First-principles data

CaLa3Zn4 (P4/mmm, #123)
functional: r²SCAN
B0: 46 GPa

Y3RuAg (C2/m, #12)
functional: r²SCAN
B0: 66 GPa

La6Mg2CoIr (I4/m, #87)
functional: r²SCAN
B0: 41 GPa

Sc6RuIr5 (Cmmm, #65)
functional: r²SCAN
B0: 177 GPa

Sc3Cu8Ga (R3m, #160)
functional: r²SCAN
B0: 121 GPa

Ru5CuSi4 (P4/mmm, #123)
functional: r²SCAN
B0: 256 GPa

Y2ScPt4Ga3 (P-4m2)
functional: r²SCAN
B0: 134 GPa

LiEuPSe4 (Ama2, #40)
functional: r2SCAN+rVV10
B0: 30 GPa